Simulation summary

PBEsol predicts that CaF₆VZn (P312, trigonal) (+2.4% (0001) biaxial strain) has a lowest optical phonon frequency at Γ (imaginary shown as negative) of 106.6 cm⁻¹. PBEsol gives NaLa2CsTe4 (P2/m) (on the lattice of NaLa2TlTe4) a lowest optical phonon frequency at Γ (imaginary shown as negative) of 31.49 cm⁻¹. r²SCAN gives cubic BaMoO₃ (+3.6% (001) biaxial strain) a lowest optical phonon frequency at Γ (imaginary shown as negative) of 126.3 cm⁻¹. SevenNet-l3i5 (machine-learned potential) gives Al₂CdLaPt₂ (P3̄m1, trigonal) a lowest optical phonon frequency at Γ (imaginary shown as negative) of 66.12 cm⁻¹. r²SCAN gives KCuC2 (P4/mmm) a lowest optical phonon frequency at Γ (imaginary shown as negative) of 64.10 cm⁻¹, an average high-frequency dielectric constant of 3.793 and a directionally averaged long-wavelength refractive index of 1.948. r²SCAN predicts that CuAlCl4 (I-4) has a lowest optical phonon frequency at Γ (imaginary shown as negative) of 59.42 cm⁻¹, an average high-frequency dielectric constant of 2.878, a directionally averaged long-wavelength refractive index of 1.697 and a ne − no of 0.037. AM05 gives CdCs₂F₆Na (Fm3̄m, cubic) (+3.6% (001) biaxial strain) a lowest optical phonon frequency at Γ (imaginary shown as negative) of 16.04 cm⁻¹. r²SCAN gives Ge₃PbSi₃Sn (Pm, monoclinic) (+1.6% (001) biaxial strain) a lowest optical phonon frequency at Γ (imaginary shown as negative) of 44.86 cm⁻¹. r²SCAN predicts that Cs3Cd2Cl7 (I4/mmm) has a lowest optical phonon frequency at Γ (imaginary shown as negative) of 28.38 cm⁻¹. HSE06 gives CdMg₂Te₅Zn₂ (I4̄m2, tetragonal) a lowest optical phonon frequency at Γ (imaginary shown as negative) of 35.24 cm⁻¹. PET-OMat-S (machine-learned potential) gives CaClNaSe (R3m, rhombohedral) a lowest optical phonon frequency at Γ (imaginary shown as negative) of 87.47 cm⁻¹, an average lattice thermal conductivity at room temperature of 1.366 W/m·K, a κL (⊥ c, 300 K) of 1.649 W/m·K, a lattice thermal conductivity κL along c at room temperature of 0.802 W/m·K and an average lattice thermal conductivity of the isotopically pure crystal at room temperature of 1.373 W/m·K. r²SCAN predicts that Cl₆KMgP (P312, trigonal) (+2.4% (101̄0) biaxial strain) has a lowest optical phonon frequency at Γ (imaginary shown as negative) of 44.95 cm⁻¹, an average high-frequency dielectric constant of 3.018 and a directionally averaged long-wavelength refractive index of 1.737. r²SCAN predicts that Co₃Ni (Pm3̄m, cubic) (at 1.5 GPa) has a lowest optical phonon frequency at Γ (imaginary shown as negative) of 189.7 cm⁻¹. PBEsol predicts that K2CaZn2Te4 (C2/m) has a lowest optical phonon frequency at Γ (imaginary shown as negative) of 44.03 cm⁻¹. PET-MAD-S 1.6 (machine-learned potential) gives N₃ScTi₂ (P3̄m1, trigonal) a lowest optical phonon frequency at Γ (imaginary shown as negative) of 209.3 cm⁻¹. MACE-MPA-0 (machine-learned potential) predicts that LuO₄W (P2/c, monoclinic) (+1.6% (010) biaxial strain) has a lowest optical phonon frequency at Γ (imaginary shown as negative) of 76.25 cm⁻¹. PBEsol predicts that LiLuNiSn (F4̄3m, cubic) (-1% (001) biaxial strain) has a lowest optical phonon frequency at Γ (imaginary shown as negative) of 145.8 cm⁻¹. PBEsol predicts that CdMg₅O₈Zn₂ (P4/mmm, tetragonal) (at 10 GPa) has a lowest optical phonon frequency at Γ (imaginary shown as negative) of 72.45 cm⁻¹. r²SCAN predicts that full-Heusler Co₂FeGe has a lowest optical phonon frequency at Γ (imaginary shown as negative) of 215.4 cm⁻¹. PET-OMAD-S (machine-learned potential) gives Pt6SiGe3 (C2/m) (+1.6% uniaxial strain along [100], other dimensions held) a lowest optical phonon frequency at Γ (imaginary shown as negative) of 52.41 cm⁻¹. HSE06 predicts that Mg₄SSe₂Te (C2/m, monoclinic) has a lowest optical phonon frequency at Γ (imaginary shown as negative) of 82.43 cm⁻¹. WC gives Au2Cu (P4/nmm) a lowest optical phonon frequency at Γ (imaginary shown as negative) of 52.29 cm⁻¹. r²SCAN+D3(BJ) predicts that S₂Ta₃ (I4/mmm, tetragonal) (in the V₃S₂ lattice) (remark: doubtful: a control may not isolate what it is meant to, or may not be quite as described) has a lowest optical phonon frequency at Γ (imaginary shown as negative) of 102.4 cm⁻¹. PBEsol predicts that Cl₃Cr (R3̄c, rhombohedral) (in the MoCl₃ lattice) has a lowest optical phonon frequency at Γ (imaginary shown as negative) of 108.8 cm⁻¹. PBEsol gives Al₃As₂InP₂ (P3m1, trigonal) a lowest optical phonon frequency at Γ (imaginary shown as negative) of 49.72 cm⁻¹. Hartree-Fock predicts that AgNaCdSiS4 (I-4) (on the lattice of AgCuCdSiS4) (remark: doubtful: it relaxed to a cell whose proportions differ from the given one's by over 8%) has a lowest optical phonon frequency at Γ (imaginary shown as negative) of 51.33 cm⁻¹. PBEsol predicts that Ge₂LaNiRu (I4̄m2, tetragonal) has a lowest optical phonon frequency at Γ (imaginary shown as negative) of 122.8 cm⁻¹, a 300 K lattice-scattering resistivity in the basal plane of 30.54 uOhm cm, a c-axis ρe-ph at room temperature of 13.34 uOhm cm, an EPC constant λ of 0.277 and an electron MFP at room temperature of 7.663 nm. PBEsol gives Heusler Co₂MnSn (-3% (001) biaxial strain) a lowest optical phonon frequency at Γ (imaginary shown as negative) of 195.0 cm⁻¹. r²SCAN gives CdO₈Sn₃Zn (Cm, monoclinic) ([010] axis strained uniaxially by +1%) a lowest optical phonon frequency at Γ (imaginary shown as negative) of 98.99 cm⁻¹, an average high-frequency dielectric constant of 3.969 and a directionally averaged long-wavelength refractive index of 1.992. r²SCAN predicts that Rb₄STe (R3̄m, rhombohedral) has a lowest optical phonon frequency at Γ (imaginary shown as negative) of 38.32 cm⁻¹, an average lattice thermal conductivity at room temperature of 0.984 W/m·K, a κL (⊥ c, 300 K) of 0.937 W/m·K, a lattice thermal conductivity κL along c at room temperature of 1.078 W/m·K and an average lattice thermal conductivity of the isotopically pure crystal at room temperature of 0.986 W/m·K. r²SCAN predicts that RuTa₅ (C2/m, monoclinic) ([010] axis strained uniaxially by -3%) has a lowest optical phonon frequency at Γ (imaginary shown as negative) of 120.3 cm⁻¹. PBEsol predicts that SrCu2O2 (I41/amd) (+1.6% uniaxial strain along [110], other dimensions held) has a lowest optical phonon frequency at Γ (imaginary shown as negative) of 52.77 cm⁻¹, an average high-frequency dielectric constant of 6.209 and a directionally averaged long-wavelength refractive index of 2.492.